Computed values

According to r²SCAN, Mg2NiRuSb2 (space group Ibam) has a wavelength (dip in reflectance) of 480 nm and a reflectance (dip in reflectance) of 32 %. According to r²SCAN, RuSc (space group Imma) has a wavelength (dip in reflectance) of 450 nm and a reflectance (dip in reflectance) of 52 %. At the r²SCAN level, Co2CaSiP (space group I4mm) shows a wavelength (dip in reflectance) of 460 nm and a reflectance (dip in reflectance) of 36 %. According to r²SCAN, La4CoBi (space group C2/c) has a wavelength (dip in reflectance) of 460 nm and a reflectance (dip in reflectance) of 49 %. According to r2SCAN+rVV10, AuY6Te5 (space group C2/m) has a wavelength (dip in reflectance) of 470 nm and a reflectance (dip in reflectance) of 23 %. According to r²SCAN, RhLa2Ca (space group R-3m) has a wavelength (dip in reflectance) of 460 nm and a reflectance (dip in reflectance) of 41 %. According to r²SCAN, GaZn5Zr6 (space group Immm) has a wavelength (dip in reflectance) of 420 nm and a reflectance (dip in reflectance) of 50 %. According to r²SCAN, Ni2Rh2AsP (space group P4mm) has a wavelength (dip in reflectance) of 470 nm and a reflectance (dip in reflectance) of 47 %. According to r²SCAN, Ni2CaP2 (space group I4/mmm) has a wavelength (dip in reflectance) of 540 nm and a reflectance (dip in reflectance) of 38 %. At the r²SCAN level, Sc3Y4S8 (space group C2/m) shows a wavelength (dip in reflectance) of 500 nm and a reflectance (dip in reflectance) of 4 %. According to r²SCAN, ZnNiYSi2 (space group I-4m2) has a wavelength (dip in reflectance) of 550 nm and a reflectance (dip in reflectance) of 43 %. At the r²SCAN level, CuNb4C2S (space group P-6m2) shows a wavelength (dip in reflectance) of 490 nm and a reflectance (dip in reflectance) of 46 %. According to r²SCAN, WTa6 (space group C2/m) has a wavelength (dip in reflectance) of 540 nm and a reflectance (dip in reflectance) of 43 %. According to r2SCAN+rVV10, Ti2AsTe6 (space group C2/m) has a wavelength (dip in reflectance) of 600 nm and a reflectance (dip in reflectance) of 37 %. At the r²SCAN level, PbY3C (space group Pm-3m) shows a wavelength (dip in reflectance) of 410 nm and a reflectance (dip in reflectance) of 36 %. According to r²SCAN, PtCaP2 (space group P2/m) has a wavelength (dip in reflectance) of 480 nm and a reflectance (dip in reflectance) of 38 %.